Calculated properties

Within r²SCAN, the point defect Va_Zr⁰ (14-fold site) in Zr₃IrN (space group Cmcm, orthorhombic) (30 atoms per supercell) is found to have an average DOS within approximately ±0.4 eV of the Fermi level of 0.629 states/eV per atom. The (010) surface of InAlTe3 (space group Cc) (19.3 Å film) was studied in HSE06, where its calculated Eg^dir equals 1.895 eV.